We ran DFT-HSE06 on a nearest-neighbor La_{Hf}–H_{i} pair in hafnon (hafnium orthosilicate) (ground-state structure at each charge state q) (remark: the supercell may bias an open shell's anisotropy; not checked against measurements) and found that its formation energy relative to the unstrained crystal at -1.5% hydrostatic volume strain, charge +1, Fermi energy at the valence band edge is 410 meV, its formation energy relative to the unstrained crystal at +1.5% hydrostatic volume strain, charge +1, Fermi energy at the valence band edge is -405 meV, its strain-induced shift in formation energy under -2% in-plane biaxial strain on (001), q = +1, EF = E_VBM is 644 meV, its formation energy at -1% strain under [100] uniaxial stress relative to the unstrained crystal, charge state +1, energetically most favourable orientation, Fermi level at the valence band maximum is 117 meV and its formation energy at +1% strain under [100] uniaxial stress relative to the unstrained crystal, charge state +1, energetically most favourable orientation, Fermi level at the valence band maximum is -179 meV.
When the Ru_{Ga} defect in zinc-blende gallium(III) arsenide (F-43m, no. 216) (ground-state structure at each charge state q) is calculated with DFT-HSE06, the formation energy relative to the unstrained crystal at -1.5% hydrostatic volume strain, charge +1, Fermi energy at the valence band edge is -22 meV, the formation energy relative to the unstrained crystal at +1.5% hydrostatic volume strain, charge +1, Fermi energy at the valence band edge is 22 meV, the ΔEf at -2% biaxial strain in the (001) plane, lowest-energy defect orientation, q = +1, EF = E_VBM is 41 meV, the ΔEf at +2% biaxial strain in the (001) plane, lowest-energy defect orientation, q = +1, EF = E_VBM is 168 meV, the formation energy at -1% strain under [110] uniaxial stress relative to the unstrained crystal, charge state +1, energetically most favourable orientation, Fermi level at the valence band maximum is 50 meV and the formation energy at +1% strain under [110] uniaxial stress relative to the unstrained crystal, charge state +1, energetically most favourable orientation, Fermi level at the valence band maximum is 41 meV.
We ran DFT-HSE06 on a nearest-neighbor B_{Si}–N_{C} pair in 4H-carborundum (ground-state structure at each charge state q) (remark: not checked against measurements) and found that its change in defect formation energy at -1.5% volumetric strain under hydrostatic deformation, charge state 0 is -161 meV, its change in defect formation energy at +1.5% volumetric strain under hydrostatic deformation, charge state 0 is 150 meV, its formation energy at -2% (001) biaxial strain relative to the unstrained crystal, q = 0 is -621 meV, its formation energy at +2% (001) biaxial strain relative to the unstrained crystal, q = 0 is 573 meV, its formation energy relative to the unstrained crystal at -1% strain under [100] uniaxial stress, defect charge 0 is -120 meV and its formation energy relative to the unstrained crystal at +1% strain under [100] uniaxial stress, defect charge 0 is 117 meV.
We ran DFT-HSE06 on a nearest-neighbor Si_{La}–Y_{La} pair in hexagonal lanthanum(III) oxide (P-3m1, no. 164) (ground-state structure at each charge state q) (remark: not checked against measurements) and found that its formation energy relative to the unstrained crystal at -1.5% hydrostatic volume strain, charge +1, Fermi energy at the valence band edge is -76 meV, its formation energy relative to the unstrained crystal at +1.5% hydrostatic volume strain, charge +1, Fermi energy at the valence band edge is 47 meV, its strain-induced shift in formation energy under -2% in-plane biaxial strain on (001), q = +1, EF = E_VBM is -777 meV, its strain-induced shift in formation energy under +2% in-plane biaxial strain on (001), q = +1, EF = E_VBM is 627 meV, its change in defect formation energy at -1% strain under uniaxial stress along [100], charge state +1, Fermi level at the VBM is -33 meV and its change in defect formation energy at +1% strain under uniaxial stress along [100], charge state +1, Fermi level at the VBM is 62 meV.
We ran DFT-HSE06 on As on Si's site next to S on Si's site in diamond cubic Si (Fd-3m) (in its lowest form at each charge) and found that its formation energy relative to the unstrained crystal at -1.5% hydrostatic volume strain, charge +1, Fermi energy at the valence band edge is 31 meV, its formation energy relative to the unstrained crystal at +1.5% hydrostatic volume strain, charge +1, Fermi energy at the valence band edge is -34 meV, its ΔEf at -2% biaxial strain in the (001) plane, lowest-energy defect orientation, q = +1, EF = E_VBM is 117 meV, its ΔEf at +2% biaxial strain in the (001) plane, lowest-energy defect orientation, q = +1, EF = E_VBM is 85 meV, its formation energy at -1% strain under [110] uniaxial stress relative to the unstrained crystal, charge state +1, energetically most favourable orientation, Fermi level at the valence band maximum is 25 meV and its formation energy at +1% strain under [110] uniaxial stress relative to the unstrained crystal, charge state +1, energetically most favourable orientation, Fermi level at the valence band maximum is -38 meV.
We ran DFT-HSE06 on a nearest-neighbor In_{Hf}–N_{O} pair in monoclinic hafnium dioxide (P2_1/c, no. 14) (ground-state structure at each charge state q) (remark: the supercell may bias an open shell's anisotropy; not checked against measurements) and found that its formation energy relative to the unstrained crystal at -1.5% hydrostatic volume strain, charge +1, Fermi energy at the valence band edge is 101 meV, its formation energy relative to the unstrained crystal at +1.5% hydrostatic volume strain, charge +1, Fermi energy at the valence band edge is -102 meV, its strain-induced shift in formation energy under -2% in-plane biaxial strain on (001), q = +1, EF = E_VBM is 122 meV, its strain-induced shift in formation energy under +2% in-plane biaxial strain on (001), q = +1, EF = E_VBM is -210 meV, its change in defect formation energy at -1% strain under uniaxial stress along [100], charge state +1, Fermi level at the VBM is 34 meV and its change in defect formation energy at +1% strain under uniaxial stress along [100], charge state +1, Fermi level at the VBM is -36 meV.
We ran DFT-HSE06 on the Fe_{Al} defect in rhombohedral lanthanum aluminum oxide (R-3c, no. 167) (ground-state structure at each charge state q) (remark: rough, as the host's stress is far from linear; the spin is unsure; the supercell may bias an open shell's anisotropy; a doubtful electronic state; not checked against measurements) and found that its formation energy relative to the unstrained crystal at -1.5% hydrostatic volume strain, charge +1, Fermi energy at the valence band edge is -1 meV, its formation energy relative to the unstrained crystal at +1.5% hydrostatic volume strain, charge +1, Fermi energy at the valence band edge is 0 meV, its strain-induced shift in formation energy under +2% in-plane biaxial strain on (001), q = +1, EF = E_VBM is 62 meV, its formation energy at -1% strain under [100] uniaxial stress relative to the unstrained crystal, charge state +1, energetically most favourable orientation, Fermi level at the valence band maximum is 68 meV and its formation energy at +1% strain under [100] uniaxial stress relative to the unstrained crystal, charge state +1, energetically most favourable orientation, Fermi level at the valence band maximum is 33 meV.
When a nearest-neighbor Fe_{Ga}–Mg_{Ga} pair in β-gallia (ground-state structure at each charge state q) is calculated with DFT-HSE06 (remark: the supercell may bias an open shell's anisotropy; not checked against measurements), the change in defect formation energy at -1.5% volumetric strain under hydrostatic deformation, charge state 0 is 28 meV, the change in defect formation energy at +1.5% volumetric strain under hydrostatic deformation, charge state 0 is -33 meV, the formation energy at -2% (001) biaxial strain relative to the unstrained crystal, q = 0 is 49 meV, the formation energy at +2% (001) biaxial strain relative to the unstrained crystal, q = 0 is -100 meV, the formation energy relative to the unstrained crystal at -1% strain under [100] uniaxial stress, defect charge 0 is 41 meV and the formation energy relative to the unstrained crystal at +1% strain under [100] uniaxial stress, defect charge 0 is -46 meV.